Computed values

## Ga6S2OSe6 (Imm2)
HLE16 results
remark: doubtful
orientationally averaged effective hole mass (harmonic average): 2.636 m0

## ilmenite-type ZnSnO3 (R-3)
DFT (r2SCAN) results
remark: doubtful
orientationally averaged effective hole mass (harmonic average): 2.652 m0

## germanium disulphide (P4_2/nmc), pressurized to 4 GPa
r2SCAN+D3(BJ) results
orientationally averaged effective hole mass (harmonic average): 1.164 m0

## Be4ZnSe5 (I-4m2)
DFT (r2SCAN) results
orientationally averaged effective hole mass (harmonic average): 0.411 m0

## Ga4AlPN6 (R3), in the unit cell of Ga4AlBN6
DFT (PBEsol) results
remark: doubtful
orientationally averaged effective hole mass (harmonic average): 4.428 m0

## Na3NbO8 (I-42m)
DFT (r2SCAN) results
remark: doubtful
orientationally averaged effective hole mass (harmonic average): 4.863 m0

## Sc6SiC2I6 (C2/m)
r2SCAN+D3(BJ) results
orientationally averaged effective hole mass (harmonic average): 0.425 m0

## C10H24Cu2N4O8 (P-1), pressurized to 0.5 GPa
r2SCAN+D4 results
remark: not the ground state; doubtful
orientationally averaged effective hole mass (harmonic average): 3.237 m0

## Zn4P6N12S (I-43m), uniaxial strain ∥ [111]: -3%
hybrid DFT (HSE06) results
remark: doubtful
orientationally averaged effective hole mass (harmonic average): 1.878 m0

## Sc2Se2S (R3m)
TASK results
orientationally averaged effective hole mass (harmonic average): 0.919 m0

## ScSiTe3 (P-31m)
SCAN+rVV10 results
orientationally averaged effective hole mass (harmonic average): 0.301 m0

## CsRbAg6Te4 (C2/m), [001] axis strained by +1.6%, remaining dimensions unchanged
DFT-LDA results
remark: doubtful: the result may have an error that comes from the set-up or the analysis
orientationally averaged effective hole mass (harmonic average): 0.596 m0

## Al5Sb3Se3 (Pmm2), [010] axis strained by +2.4%, remaining dimensions unchanged
HLE17 results
orientationally averaged effective hole mass (harmonic average): 0.323 m0

## Rb2LiAuH6 (I4/mmm), +1% uniaxial strain along [100]
DFT (PBEsol) results
remark: doubtful
orientationally averaged effective hole mass (harmonic average): 0.766 m0

## BaZrPbO5 (C2/c), +1% (100) biaxial strain, out-of-plane dimension fixed
DFT (PBEsol) results
orientationally averaged effective hole mass (harmonic average): 1.157 m0
strain energy per atom: 1.823 meV/atom
average in-plane normal stress (+ tensile, − compressive): 2.110 GPa

## MgZn5S6 (C222)
mTASK results
orientationally averaged effective hole mass (harmonic average): 0.506 m0
median optical transition energy: 8.562 eV

## C8H12O4 (P-1)
r2SCAN+D3(BJ) results
remark: doubtful
orientationally averaged effective hole mass (harmonic average): 2.445 m0

## CaNb2Se6 (C2/m)
DFT (PBEsol) results
orientationally averaged effective hole mass (harmonic average): 0.283 m0
shear modulus (VRH average): 11.26 GPa
modulus of elasticity (Hill average): 30.41 GPa
isotropic Poisson ratio (VRH): 0.350
polycrystalline longitudinal sound velocity: 3.193 km s⁻¹

## Pb2Zn2S3Te (Amm2)
DFT (r2SCAN) results
orientationally averaged effective hole mass (harmonic average): 0.571 m0

## RbAgSiF6 (P312)
PBEsol+D3(BJ) results
remark: doubtful
orientationally averaged effective hole mass (harmonic average): 7.891 m0

## Pb3SnTeSSe2 (C2/m)
DFT (r2SCAN) results
remark: doubtful
orientationally averaged effective hole mass (harmonic average): 0.160 m0

## β-CuCNS (R3m), uniaxial strain ∥ [11-20]: +0.8%
GLLB-SC results
orientationally averaged effective hole mass (harmonic average): 0.728 m0

## Cs2SiH6 (Fm-3m), +2% uniaxial strain along [001]
DFT-LDA results
orientationally averaged effective hole mass (harmonic average): 1.451 m0
strain energy per atom: 0.403 meV/atom
longitudinal stress in uniaxial tension (+) or compression (−): 0.481 GPa

## Rb2PbGe2Te4 (C2/m)
DFT (r2SCAN) results
remark: doubtful
orientationally averaged effective hole mass (harmonic average): 0.495 m0

## Ag2CdSiSTe3 (Cm), Cm-ordered, unlike-pair fraction 50%
DFT (PBEsol) results
orientationally averaged effective hole mass (harmonic average): 0.270 m0
energy difference ΔE with respect to the Cm arrangement having 67% dissimilar-atom pairs: 1.171 meV/atom

## Cd4GeSiO8 (P2/m), +2.4% (010) biaxial strain, out-of-plane dimension fixed
DFT-LDA results
orientationally averaged effective hole mass (harmonic average): 2.099 m0

## TlHBr2 (I4/mcm)
TASK results
orientationally averaged effective hole mass (harmonic average): 0.734 m0

## In3GaAl2Sb6 (Cm), Cm-ordered, unlike-pair fraction 67%
DFT (r2SCAN) results
orientationally averaged effective hole mass (harmonic average): 0.092 m0
ΔE relative to the Pm configuration: 0.283 meV/atom

## half-Heusler ZrPdPb (F-43m)
DFT (PBEsol) results
orientationally averaged effective hole mass (harmonic average): 0.506 m0
shear modulus (VRH average): 52.86 GPa
modulus of elasticity (Hill average): 138.5 GPa
elastic tensor component C11: 182.9 GPa
elastic tensor component C12: 91.24 GPa

## LiAg2TaSe4 (I-4), [100] axis strained by -4.5%, remaining dimensions unchanged
SG4 results
remark: doubtful
orientationally averaged effective hole mass (harmonic average): 1.504 m0

## LaY2Sc3O9 (Cm)
DFT (r2SCAN) results
remark: doubtful
orientationally averaged effective hole mass (harmonic average): 5.448 m0

## BaCa2ZnSnSiO8 (P3)
DFT (r2SCAN) results
remark: doubtful
orientationally averaged effective hole mass (harmonic average): 2.739 m0